Relaxed structures from a DFT study of interstitial O near the interface of amorphous HfO2 on amorphous InGa3Zn2O8

They can include metastable forms and reference structures, such as a clean host or a free molecule. Learned potentials proposed many of the starting structures, and made any amorphous part.

A periodic cell (Ga30Hf40In10O161Zn20, charge -1, net moment 1 μB), relaxed in r2SCAN:
261
Lattice="11 0 0 0 11 0 0 0 25.96" pbc="T T T"
O 6.312 8.364 0.037
Ga 0.851 4.845 0.215
O 0.638 1.314 0.396
Ga 1.811 9.335 0.528
O 4.201 0.02 0.646
O 0.865 7.786 0.58
O 4.504 5.747 0.738
O 10.226 5.736 0.91
O 3.495 8.498 0.919
Zn 4.694 1.908 0.986
In 9.736 2.424 1.113
O 7.75 10.006 1.198
Zn 7.223 0.848 1.698
O 1.773 5.456 1.748
O 7.218 6 1.721
Zn 6.958 8.054 1.903
In 9.739 9.913 1.925
O 0.979 10.307 1.914
O 6.143 2.664 2.113
Zn 5.683 4.648 2.057
Ga 4.411 9.796 2.114
Ga 1.391 1.267 2.163
O 3.126 2.022 2.205
Ga 0.402 6.857 2.248
O 9.639 7.801 2.204
O 0.522 2.992 2.391
In 3.365 6.755 2.447
O 8.825 3.721 2.509
Ga 8.916 5.574 2.503
O 9.226 0.917 2.571
Zn 2.621 3.827 2.717
O 5.746 0.017 2.912
O 5.08 8.05 2.958
O 1.657 7.88 3.148
O 4.223 4.913 3.381
Zn 7.464 2.91 3.549
O 7.705 9.046 3.474
O 3.265 10.229 3.494
O 10.566 5.756 3.567
Zn 4.129 1.011 3.765
Ga 1.437 9.674 3.784
Ga 0.155 4.045 3.889
O 1.113 0.789 4.08
O 10.405 9.703 4.08
O 8.137 6.142 4.234
In 9.231 7.924 4.441
Ga 6.738 10.416 4.383
In 10.004 0.822 4.62
O 1.87 4.219 4.58
Ga 5.203 7.734 4.794
O 3.337 6.814 4.925
O 7.971 0.652 5.136
O 10.201 2.988 5.07
O 6.657 3.567 5.08
O 3.661 2.165 5.175
Ga 3.467 4.949 5.186
O 6.67 8.796 5.363
Ga 7.231 5.225 5.515
O 1.58 9.289 5.648
O 5.549 0.248 5.689
O 5.741 6.253 5.744
In 1.918 1.393 5.972
Zn 5.143 2.868 6.135
Ga 2.592 7.91 6.184
O 9.711 7.962 6.466
O 4.364 8.553 6.487
O 10.877 0.441 6.641
Zn 10.96 9.424 6.715
Ga 7.107 0.639 6.838
Ga 10.514 3.493 6.813
O 4.05 4.427 6.877
Ga 4.6 10.31 6.942
O 7.979 5.188 7.229
O 10.596 5.266 7.204
O 1.185 2.84 7.28
O 2.998 0.104 7.376
Zn 5.686 7.233 7.387
O 6.369 2.212 7.514
Ga 9.165 6.611 7.593
O 9.317 2.5 7.796
O 1.954 7.379 7.798
O 8.429 10.724 7.853
Ga 9.915 0.776 8.243
O 5.971 10.483 8.186
O 7.41 7.595 8.264
Zn 0.915 5.82 8.384
In 7.701 3.559 8.614
O 0.423 9.793 8.688
Ga 4.214 4.639 8.763
Ga 7.501 9.382 8.833
O 4.546 6.626 8.882
Ga 2.203 10.351 8.867
Zn 1.769 2.646 9.023
Zn 5.439 1.532 9.12
O 3.789 2.841 9.188
O 10.195 6.879 9.244
O 6.035 4.59 9.539
Ga 2.865 7.376 9.456
O 3.503 9.184 9.517
O 2.382 5.435 9.649
O 1.946 0.77 9.975
Ga 10.744 8.673 10.022
O 9.894 0.992 10.118
O 7.143 2.027 10.075
In 6.334 6.623 10.137
O 8.958 9.284 10.167
O 6.395 8.895 10.404
O 8.839 4.156 10.47
O 1.379 7.846 10.626
O 4.82 0.618 10.671
Ga 9.527 5.866 10.705
O 1.12 3.127 10.763
Ga 4.8 9.817 10.758
Ga 8.261 0.913 11.021
Zn 0.494 0.435 11.157
In 3.345 1.966 11.192
O 8.106 6.85 11.204
Ga 1.847 4.773 11.441
Zn 7.202 3.471 11.514
O 3.55 3.993 11.717
O 10.972 5.322 11.693
Ga 7.923 8.798 11.683
O 5.101 6.685 11.837
O 0.11 9.605 11.879
In 10.244 3.119 11.986
O 7.634 10.666 12.218
O 8.318 2.086 12.509
Ga 4.74 5.068 12.51
Ga 1.147 8.042 12.51
O 4.482 9.314 12.45
O 10.998 1.299 12.844
O 2.115 6.327 12.837
O 2.85 0.94 12.932
O 6.235 4.118 12.963
Zn 5.699 8.002 13.224
O 1.314 3.742 13.324
O 10.585 7.408 13.405
O 7.589 8.244 13.384
Zn 10.387 10.405 13.478
Zn 3.445 10.216 13.686
O 9.723 4.169 13.802
Hf 0.241 5.517 13.866
Hf 7.415 0.8 14.09
Hf 1.585 1.967 14.087
O 2.101 8.619 14.088
O 4.304 5.255 14.358
Zn 8.928 7.47 14.542
O 5.734 2.017 14.698
Hf 3.168 6.918 14.723
O 8.928 10.671 14.733
Hf 5.727 4.011 15.033
O 4.91 7.939 14.988
O 0.527 10.768 15.068
O 8.477 2.127 15.341
O 6.118 10.609 15.279
O 1.653 5.659 15.367
O 3.053 2.462 15.494
O 7.317 5.06 15.569
O 10.062 5.95 15.604
O 3.296 10.588 15.565
O 0.429 2.174 15.75
Hf 9.12 4.088 15.796
Hf 9.953 0.843 16.108
Hf 4.609 0.996 16.124
O 7.946 7.89 16.156
Hf 1.554 9.449 16.178
Hf 6.16 8.863 16.443
O 2.69 7.661 16.614
O 10.984 8.099 16.708
O 5.404 3.921 17.016
O 10.947 4.106 17.043
Hf 0.677 6.196 17.082
Hf 1.832 2.987 17.151
O 10.124 10.378 17.506
O 5.953 1.2 17.621
O 5.468 7.178 17.553
O 8.425 4.261 17.7
Hf 6.838 5.623 17.796
Hf 9.131 8.49 17.751
O 9.517 1.822 17.888
O 3.496 1.871 17.892
O 4.942 9.704 17.945
O 7.49 9.695 17.912
O 2.157 10.079 17.913
O 2.174 4.824 18.01
Hf 3.671 8.079 18.449
O 1.043 1.771 18.55
O 8.227 6.839 18.673
Hf 5.28 2.838 18.811
Hf 10.043 3.636 18.894
O 10.736 5.756 18.893
O 1.643 7.51 18.992
Hf 6.403 10.934 19.236
Hf 10.072 0.412 19.265
Hf 2.668 0.499 19.329
O 6.046 4.778 19.4
O 10.127 8.429 19.545
O 3.822 6.451 19.677
O 6.915 2.094 19.812
Hf 1.77 5.619 19.928
O 4.624 0.928 19.994
O 3.253 9.411 20.108
O 8.358 10.802 20.125
O 8.826 4.51 20.235
O 0.78 10.778 20.171
O 0.712 3.897 20.307
O 4.179 3.436 20.432
Hf 9.456 6.479 20.44
O 9.846 2.078 20.476
Hf 0.958 8.764 20.533
O 6.141 9.741 20.944
O 2.349 1.614 21.132
Hf 4.731 5.317 21.18
Hf 7.631 3.236 21.316
O 0.401 6.774 21.261
O 8.057 7.675 21.308
Hf 0.544 2.305 21.554
O 2.645 5.576 21.748
Hf 8.12 9.613 21.81
Hf 4.365 9.038 21.877
O 10.277 9.486 21.909
Hf 4.2 2.009 22.01
O 6.631 4.886 21.968
O 5.291 7.171 22.008
O 2.272 8.425 22.166
O 9.129 5.676 22.428
O 6.218 2.137 22.514
O 4.218 10.962 22.516
O 4.237 3.976 22.902
Hf 7.245 6.654 22.935
O 8.689 2.821 22.986
O 0.466 3.491 23.129
Hf 1.609 6.737 23.096
O 0.422 0.937 23.233
O 7.2 8.68 23.483
O 8.69 10.732 23.494
Hf 10.694 10.125 23.749
Hf 9.63 4.427 23.924
O 0.251 8.154 23.899
O 3.15 1.716 24.008
O 4.291 8.928 24.021
Hf 7.082 2.229 24.435
O 3.113 6.37 24.4
O 0.303 5.766 24.515
O 5.803 5.975 24.469
Hf 3.903 10.867 24.558
O 6.072 0.3 24.702
Hf 1.245 2.182 24.676
O 8.526 6.536 24.68
Hf 4.125 4.495 24.785
O 1.893 10.265 24.911
O 7.978 3.971 25.077
Hf 7.513 9.95 25.116
O 5.383 3.003 25.398
Hf 4.645 7.471 25.369
O 10.663 3.46 25.518
O 2.32 3.828 25.477
Hf 10.209 7.376 25.454
O 9.679 9.413 25.519
Zn 7.221 5.568 25.827
O 8.2 1.336 25.904

A periodic cell (Ga30Hf40In10O161Zn20, charge -2), relaxed in r2SCAN:
261
Lattice="11 0 0 0 11 0 0 0 25.96" pbc="T T T"
O 6.308 8.324 0
Ga 0.849 4.83 0.212
O 0.612 1.309 0.367
Ga 1.811 9.299 0.587
O 4.487 5.707 0.708
O 0.639 7.899 0.724
O 4.339 10.951 0.663
Zn 4.738 1.872 0.986
O 10.23 5.783 0.961
O 3.467 8.43 0.954
In 9.694 2.42 1.091
O 7.606 9.969 1.324
Zn 7.209 0.834 1.735
O 1.806 5.473 1.712
O 7.143 5.827 1.666
Zn 7.059 7.937 1.824
In 9.705 9.851 1.841
O 0.916 10.31 1.896
Ga 1.365 1.255 2.135
O 6.219 2.57 2.093
Ga 4.51 9.753 2.141
O 3.118 2.004 2.155
Zn 5.72 4.535 2.195
O 9.077 7.809 2.233
Ga 0.473 6.744 2.271
O 0.54 2.999 2.362
O 9.277 0.866 2.494
Ga 8.865 5.568 2.475
O 8.849 3.691 2.561
In 3.442 6.766 2.576
Zn 2.622 3.814 2.71
O 5.231 8.058 2.918
O 5.716 0.051 3.103
O 1.637 7.859 3.152
O 3.209 10.203 3.348
O 4.197 4.885 3.38
Zn 7.555 2.748 3.648
O 10.535 5.772 3.572
Zn 3.982 0.983 3.726
Ga 1.407 9.656 3.73
Ga 0.15 4.04 3.874
O 10.268 9.637 3.984
O 1.134 0.72 4.051
O 8.033 6.163 4.103
In 10.063 0.797 4.542
In 9.088 7.93 4.473
O 1.87 4.215 4.555
O 7.2 8.967 4.581
Ga 6.717 10.722 4.61
O 6.371 3.626 4.843
Ga 5.595 7.955 4.794
O 3.324 6.805 4.909
O 8 1.097 4.959
O 10.252 2.943 5.03
Ga 3.404 5.007 5.228
O 3.612 1.932 5.287
Ga 7.193 5.149 5.358
O 1.553 9.333 5.598
O 5.927 6.431 5.754
O 4.458 8.936 5.905
In 1.946 0.978 6.089
Ga 2.807 8.098 6.092
O 5.943 0.316 6.159
Zn 5.023 2.858 6.154
O 10.766 0.236 6.539
O 9.723 7.794 6.47
O 8.397 4.812 6.701
Ga 10.473 3.399 6.792
Zn 10.978 9.25 6.753
Ga 7.496 1.27 6.862
O 4.038 4.489 6.894
Ga 5.045 10.116 7.271
O 0.998 2.425 7.355
O 10.799 5.088 7.4
O 3.198 10.851 7.422
O 6.361 2.575 7.535
Ga 9.31 6.332 7.538
O 6.505 8.808 7.515
O 9.14 2.365 7.606
Zn 6.076 6.981 7.564
O 2.224 7.526 7.767
O 8.34 10.922 7.87
Ga 9.996 0.734 8.208
Zn 1.097 6.011 8.364
In 7.723 3.874 8.599
O 7.703 6.302 8.586
O 0.51 9.822 8.658
Ga 4.226 4.671 8.851
O 4.703 6.592 8.933
Ga 7.414 9.612 8.867
Ga 2.331 10.289 8.927
O 5.742 10.787 8.912
Zn 1.797 2.601 9.018
O 3.777 2.868 9.193
O 10.399 6.916 9.21
Zn 5.5 1.725 9.253
Ga 3.063 7.439 9.508
O 2.497 5.517 9.679
O 3.646 9.213 9.667
O 5.978 4.498 9.838
O 7.322 2.115 9.945
O 2.067 0.738 10.016
Ga 10.805 8.696 9.976
O 8.992 9.262 10.01
O 10.013 1.029 10.058
In 6.44 6.578 10.338
O 8.94 4.212 10.411
O 6.509 8.82 10.449
Ga 9.614 5.928 10.617
O 1.481 7.924 10.627
Ga 5.044 10.103 10.698
O 1.164 3.155 10.753
Ga 8.358 1.002 10.947
O 5.063 0.948 11.104
Zn 0.569 0.456 11.162
In 3.349 2.016 11.268
Zn 7.081 3.457 11.423
Ga 1.867 4.816 11.42
O 8.283 6.883 11.358
Ga 8.047 8.817 11.642
O 0.026 5.373 11.691
O 3.542 4.038 11.773
O 0.081 9.617 11.848
O 5.092 6.74 11.935
In 10.233 3.195 11.953
O 7.841 10.698 12.134
O 4.691 9.528 12.412
O 8.267 2.155 12.47
Ga 1.178 8.083 12.492
Ga 4.747 5.098 12.55
O 10.915 1.337 12.802
O 2.702 0.905 12.926
O 2.146 6.353 12.86
O 6.271 4.173 12.974
Zn 5.75 8.143 13.207
O 1.288 3.744 13.343
O 7.64 8.367 13.387
Zn 10.31 10.445 13.417
O 10.654 7.459 13.456
Zn 3.496 10.254 13.615
O 9.721 4.218 13.797
Hf 0.266 5.547 13.861
Hf 7.393 0.849 14.008
O 2.163 8.666 14.049
Hf 1.49 1.953 14.088
O 4.322 5.254 14.414
Zn 8.941 7.509 14.504
O 5.694 2.038 14.663
Hf 3.196 6.936 14.707
O 8.883 10.722 14.703
Hf 5.785 4.031 15.014
O 4.932 7.969 14.969
O 0.491 10.806 15.045
O 8.416 2.167 15.31
O 6.117 10.645 15.281
O 1.669 5.689 15.376
O 2.97 2.421 15.497
O 3.316 10.589 15.532
O 7.347 5.1 15.593
O 10.078 5.977 15.614
O 0.326 2.219 15.749
Hf 9.15 4.106 15.784
Hf 9.887 0.859 16.092
Hf 4.595 1.018 16.092
O 7.954 7.929 16.136
Hf 1.577 9.491 16.12
Hf 6.161 8.888 16.42
O 2.7 7.692 16.602
O 10.998 8.139 16.706
O 5.425 3.913 17.007
Hf 1.8 3 17.14
O 10.952 4.14 17.055
Hf 0.683 6.235 17.073
O 5.47 7.175 17.539
O 10.07 10.399 17.494
O 5.915 1.191 17.62
O 8.436 4.271 17.701
Hf 9.126 8.5 17.733
Hf 6.838 5.619 17.789
O 9.479 1.838 17.884
O 3.471 1.9 17.899
O 7.476 9.696 17.922
O 2.129 10.134 17.873
O 2.176 4.827 18.017
O 4.935 9.688 17.961
Hf 3.68 8.067 18.433
O 1.007 1.797 18.553
O 8.228 6.845 18.662
Hf 5.257 2.841 18.796
Hf 10.035 3.647 18.886
O 10.74 5.771 18.901
O 1.641 7.516 18.98
Hf 6.377 10.928 19.231
Hf 10.041 0.421 19.25
Hf 2.643 0.512 19.312
O 6.043 4.77 19.402
O 10.122 8.444 19.541
O 3.817 6.449 19.68
O 6.893 2.088 19.793
Hf 1.759 5.622 19.92
O 4.595 0.92 19.997
O 3.216 9.409 20.098
O 8.338 10.807 20.133
O 8.821 4.521 20.238
O 0.751 10.788 20.164
O 0.7 3.906 20.326
O 4.171 3.433 20.436
Hf 9.447 6.494 20.431
O 9.824 2.086 20.467
Hf 0.956 8.772 20.515
O 6.118 9.746 20.96
O 2.327 1.619 21.135
Hf 4.716 5.309 21.187
Hf 7.608 3.239 21.283
O 0.39 6.795 21.262
O 8.035 7.679 21.3
Hf 0.521 2.304 21.543
O 2.629 5.586 21.75
Hf 8.09 9.616 21.814
Hf 4.337 9.032 21.879
O 10.252 9.485 21.926
Hf 4.181 1.999 22.011
O 6.62 4.881 21.968
O 5.284 7.173 22.003
O 2.251 8.435 22.174
O 9.126 5.694 22.434
O 6.205 2.121 22.489
O 4.178 10.947 22.527
O 4.214 3.961 22.905
Hf 7.229 6.654 22.935
O 8.675 2.817 22.95
O 0.439 3.479 23.135
Hf 1.596 6.748 23.093
O 0.414 0.917 23.235
O 7.234 8.666 23.506
O 8.655 10.746 23.5
Hf 10.635 10.137 23.751
Hf 9.607 4.406 23.91
O 0.238 8.172 23.944
O 3.138 1.69 24.033
O 4.29 8.9 24.025
Hf 7.086 2.164 24.399
O 5.774 5.944 24.435
O 3.085 6.361 24.395
O 0.287 5.774 24.533
O 6.055 0.277 24.646
Hf 3.901 10.832 24.575
Hf 1.24 2.177 24.669
O 8.49 6.447 24.704
Hf 4.123 4.47 24.807
O 1.926 10.233 24.978
O 8.005 3.872 25.099
Hf 7.466 9.942 25.166
O 5.393 2.966 25.372
Hf 10.151 7.348 25.43
Hf 4.617 7.425 25.4
O 10.647 3.478 25.53
O 2.305 3.815 25.472
O 9.58 9.394 25.538
Zn 7.133 5.433 25.79
O 8.188 1.226 25.869

A periodic cell (Ga30Hf40In10O161Zn20, charge -2), relaxed in r2SCAN:
261
Lattice="11 0 0 0 11 0 0 0 25.96" pbc="T T T"
O 6.271 8.379 0.054
Ga 0.821 4.844 0.188
O 0.622 1.315 0.38
Ga 1.776 9.356 0.543
O 4.184 0.004 0.639
O 4.473 5.715 0.711
O 0.56 7.998 0.762
O 10.215 5.808 0.911
O 3.398 8.475 0.891
Zn 4.742 1.865 1.053
In 9.694 2.43 1.113
O 7.735 9.943 1.283
O 1.761 5.506 1.671
O 7.133 5.907 1.745
Zn 7.247 0.804 1.758
In 9.771 9.834 1.863
O 0.958 10.339 1.938
Zn 7.048 8.09 1.951
Zn 5.703 4.556 2.138
Ga 4.423 9.797 2.108
Ga 1.377 1.262 2.151
O 3.112 2.012 2.207
O 6.216 2.609 2.154
Ga 0.422 6.793 2.261
O 9.133 7.789 2.315
O 0.526 2.991 2.378
O 9.294 0.871 2.508
Ga 8.839 5.612 2.542
In 3.367 6.699 2.545
O 8.869 3.719 2.591
Zn 2.534 3.821 2.703
O 5.02 8.027 2.845
O 5.767 10.987 2.889
O 1.637 7.851 3.174
O 4.18 4.821 3.334
O 3.236 10.246 3.439
O 10.514 5.791 3.522
Zn 7.548 2.792 3.682
Zn 4.021 1.074 3.819
Ga 0.041 4.057 3.849
Ga 1.451 9.657 3.767
O 10.272 9.674 4.036
O 1.127 0.76 4.1
O 7.048 8.815 4.139
O 8.162 6.064 4.3
O 1.731 4.43 4.489
In 9.005 7.982 4.498
In 10.026 0.808 4.562
Ga 6.59 10.616 4.57
Ga 5.412 7.845 4.658
O 3.455 6.712 4.918
O 7.927 1.011 4.958
O 6.534 3.636 5.032
O 3.466 2.535 5.122
O 10.192 2.964 5.064
Ga 3.417 4.756 5.168
O 5.124 0.562 5.413
Ga 7.193 5.21 5.568
O 1.587 9.244 5.603
O 6 6.558 5.769
In 1.96 1.337 5.991
Zn 5.145 2.723 6.096
Ga 2.734 7.923 6.076
O 4.513 8.694 6.24
O 6.841 10.107 6.431
O 9.672 7.969 6.475
O 10.793 0.361 6.605
Zn 0.002 9.359 6.702
Ga 7.542 0.812 6.842
Ga 10.497 3.457 6.809
O 4.206 4.497 6.854
Ga 4.896 10.433 6.896
O 10.59 5.226 7.207
O 3.086 0.073 7.31
O 1.125 2.723 7.313
O 7.98 5.164 7.265
Zn 5.617 7.372 7.412
O 6.41 2.135 7.494
Ga 9.136 6.615 7.603
O 9.266 2.391 7.709
O 2.042 7.448 7.723
O 8.423 10.933 8.245
Ga 10.09 0.735 8.346
Zn 0.945 5.902 8.283
O 7.401 7.639 8.281
In 7.719 3.545 8.63
O 5.648 10.428 8.638
Ga 4.291 4.663 8.724
O 0.436 9.888 8.683
Ga 7.409 9.451 8.804
Ga 2.275 10.386 8.813
O 4.569 6.676 8.887
Zn 1.846 2.684 9.019
Zn 5.505 1.474 9.158
O 3.848 2.866 9.154
O 10.216 6.889 9.194
Ga 2.866 7.401 9.443
O 6.072 4.619 9.549
O 2.385 5.474 9.597
O 3.428 9.191 9.612
O 2.035 0.801 9.945
Ga 10.769 8.715 10.011
O 7.207 2.05 10.087
In 6.383 6.659 10.132
O 10.043 1.111 10.206
O 9.022 9.287 10.193
O 8.894 4.154 10.445
O 6.466 8.878 10.47
O 1.328 7.818 10.605
Ga 4.881 9.919 10.63
Ga 9.577 5.873 10.664
O 1.199 3.151 10.772
O 4.937 0.74 10.863
Ga 8.346 0.914 10.992
Zn 0.661 0.479 11.23
In 3.405 2.037 11.188
O 8.162 6.828 11.216
Ga 1.883 4.834 11.399
Zn 7.243 3.472 11.529
O 3.588 4.065 11.683
O 0.004 5.325 11.677
Ga 7.989 8.79 11.681
O 5.147 6.71 11.835
In 10.289 3.114 11.947
O 0.205 9.668 11.902
O 7.741 10.679 12.214
O 4.509 9.381 12.357
O 8.36 2.095 12.506
Ga 4.797 5.099 12.498
Ga 1.171 8.079 12.495
O 2.136 6.37 12.813
O 2.842 0.984 12.908
O 0.049 1.342 12.902
O 6.254 4.106 12.977
Zn 5.699 8.095 13.168
O 1.374 3.805 13.332
O 10.605 7.439 13.388
O 7.601 8.261 13.38
Zn 10.389 10.44 13.464
Zn 3.482 10.254 13.615
O 9.764 4.17 13.788
Hf 0.256 5.544 13.839
Hf 7.452 0.82 14.056
Hf 1.655 2.048 14.085
O 2.142 8.639 14.078
O 4.309 5.267 14.34
Zn 8.947 7.508 14.523
O 5.769 2.015 14.699
Hf 3.192 6.935 14.698
O 8.924 10.68 14.736
Hf 5.694 4.002 15.038
O 4.931 7.959 14.958
O 0.464 10.678 15.102
O 8.528 2.141 15.328
O 1.658 5.697 15.347
O 6.132 10.613 15.278
O 3.139 2.535 15.493
O 3.289 10.636 15.509
O 7.29 5.056 15.568
O 10.061 5.97 15.585
O 0.538 2.09 15.78
Hf 9.106 4.116 15.761
Hf 9.974 0.833 16.106
Hf 4.641 0.989 16.111
O 7.963 7.899 16.148
Hf 1.596 9.443 16.147
Hf 6.17 8.858 16.422
O 2.724 7.659 16.609
O 0.002 8.105 16.725
O 5.412 3.916 17.034
O 10.949 4.089 16.999
Hf 0.67 6.193 17.059
Hf 1.861 2.98 17.158
O 5.476 7.169 17.544
O 10.065 10.38 17.528
O 5.966 1.191 17.628
O 8.435 4.263 17.687
Hf 6.831 5.605 17.802
Hf 9.132 8.483 17.751
O 9.537 1.823 17.89
O 3.505 1.852 17.886
O 4.933 9.698 17.921
O 7.472 9.664 17.932
O 2.159 10.101 17.89
O 2.166 4.828 18.003
Hf 3.682 8.069 18.443
O 1.059 1.799 18.583
O 8.219 6.828 18.676
Hf 5.28 2.822 18.819
Hf 10.05 3.638 18.872
O 10.733 5.753 18.876
O 1.648 7.516 18.992
Hf 6.396 10.915 19.236
Hf 10.054 0.413 19.275
Hf 2.664 0.494 19.326
O 6.052 4.758 19.414
O 10.12 8.415 19.553
O 3.822 6.434 19.671
O 6.914 2.082 19.818
Hf 1.765 5.624 19.917
O 4.619 0.918 19.993
O 3.252 9.408 20.101
O 8.347 10.796 20.135
O 8.829 4.502 20.23
O 0.768 10.767 20.163
O 0.707 3.909 20.312
O 4.173 3.423 20.438
Hf 9.442 6.475 20.439
O 9.839 2.083 20.478
Hf 0.95 8.757 20.524
O 6.128 9.731 20.951
O 2.341 1.605 21.142
Hf 4.718 5.302 21.191
Hf 7.622 3.236 21.31
O 0.39 6.769 21.258
O 8.048 7.67 21.318
Hf 0.54 2.314 21.545
O 2.637 5.571 21.741
Hf 8.096 9.611 21.824
Hf 4.351 9.031 21.885
O 10.261 9.474 21.923
Hf 4.187 2.005 22.026
O 6.62 4.877 21.974
O 5.28 7.164 22.002
O 2.265 8.417 22.153
O 9.111 5.673 22.439
O 6.207 2.127 22.516
O 4.205 10.953 22.52
O 4.227 3.971 22.917
Hf 7.213 6.652 22.945
O 8.671 2.81 22.984
O 0.44 3.489 23.133
Hf 1.61 6.735 23.088
O 0.395 0.939 23.224
O 7.192 8.676 23.502
O 8.655 10.741 23.491
Hf 10.661 10.138 23.747
Hf 9.596 4.401 23.918
O 0.283 8.171 23.931
O 3.129 1.7 24.007
O 4.266 8.908 24.024
Hf 7.055 2.196 24.444
O 3.086 6.365 24.4
O 0.282 5.775 24.505
O 5.779 5.973 24.465
Hf 3.881 10.845 24.564
O 6.041 0.286 24.7
Hf 1.234 2.175 24.672
O 8.473 6.509 24.699
Hf 4.118 4.487 24.823
O 1.854 10.27 24.917
O 7.964 3.936 25.097
Hf 7.478 9.94 25.158
O 5.369 2.976 25.418
Hf 10.162 7.356 25.397
Hf 4.609 7.457 25.421
O 10.633 3.471 25.529
O 2.292 3.821 25.466
O 9.601 9.4 25.487
Zn 7.162 5.526 25.847
O 8.174 1.276 25.901
